Be3 N4 W1 (Pmn2₁), gallium incorporated on the beryllium sublattice by the study of a defect in HSE06 (on r2SCAN's structures) -> Ga donor level below the conduction band minimum (HSE06) 0.30 eV, HSE06 ionization energy of the deepest defect level, measured from the nearer band edge 0.30 eV
orthorhombic zinc silicon nitride, gallium incorporated on the zinc sublattice by a hydrogen-like model (on r2SCAN's band mass) (remark: a hydrogen-like estimate) -> Ga donor level below the conduction band minimum (HSE06) 0.05 eV, HSE06 ionization energy of the deepest defect level, measured from the nearer band edge 0.05 eV